Calculated properties

[r2SCAN+rVV10] F-adsorbed Ru(0001) (θ = 5.3 F/nm², initially adsorbate-free surface), surface area of 0.76 nm² per cell (remark: from a provisional projection): mean ICOHP of the intact back bonds to Ru before the modification (surface Ru bonded to 1 F of the added atoms) = -1.57 eV, mean ICOHP of the intact back bonds to Ru after the modification (surface Ru bonded to 1 F of the added atoms) = -1.50 eV
[r2SCAN+rVV10] RuAl(110) slab, initially bare, with F surface coverage of 16.0 atoms per square nanometre, surface area of 1.00 nm² per cell (remark: a rebuilt layer, which a real surface needn't reach; from a provisional projection; r2SCAN+rVV10's magnetism here may be an artefact): mean ICOHP of the intact back bonds to Ru before the modification (surface Al bonded to 1 F of the added atoms) = -1.80 eV, mean ICOHP of the intact back bonds to Ru after the modification (surface Al bonded to 1 F of the added atoms) = -1.97 eV